Computed values

| Compound | Symmetry | Functional | Computed band-gap energy [eV] |
|---|---|---|---|
| Ba2Ca2SiGeO8 | Pm, #6 | GW (G0W0@r²SCAN) | 6.3 |
| ordered Ba0.25Sr0.75Al2 | P3m1, #156 | OFR2 | 0.0 |